At the r2SCAN+rVV10 level, the 180° domain wall on (110) in polar orthorhombic (Pca21) Hf$_{0.75}$Zr$_{0.25}$O$_{2}$ (a twin that exchanges a and b, by the operation (b,-a,-c), cations ordered with one Zr in each 12-atom cell) shows an avg. Hf bond length, mid-domain of 2.144 angstrom, an avg. Zr bond length, mid-domain of 2.159 angstrom, a mean bond length d$_{av}$ of Hf in the domain-wall layer of 2.159 angstrom, a mean bond length d$_{av}$ of Zr in the domain-wall layer of 2.237 angstrom, an average Hf bond length in the activated state for wall propagation of 2.174 angstrom and an average Zr bond length in the activated state for wall propagation of 2.232 angstrom.